Calculated properties

* Ga8O5(BO4)(BO3)3 [Cm, no. 8]: r2SCAN with independent particles and HSE06's gap, at 589 nm birefringence Δn at 589 nm for a photon energy below the direct gap 0.043, refractive index at 589 nm (for photon energies below the direct gap) 1.70